[PBE barriers and bonds in kinetic Monte Carlo] Rh on Rh(100), at 700 K and 3 ML/s: log10 of the island density in cm⁻² = 12.48, exposed seed fraction at a nominal coverage of 1 ML = 8.55 %
[r²SCAN+D4] I1 O1 Y1 (P4/nmm): magnetic moment per atom = 0.00 μB/atom